Compound & Symmetry & System & Theory & Result \\
\hline
RbVCl3F3 & P1 & no spin & r2SCAN+rVV10 & formation energy -2.32 eV per atom \\
cesium calcium iodide (CsCaI3) & Cmcm & - & r2SCAN+rVV10 & cell volume per atom 43.0 Å³ per atom \\
NaMnBi & Cmcm & - & r2SCAN+rVV10, averaged at 300 K & direction-averaged hole mass 0.50 m0 \\
double perovskite Ba2MgTeO6 & - & - & r2SCAN & density 6.44 g/cm3; energy relative to competing phases -77 meV/atom; cohesive energy 5.03 eV per atom \\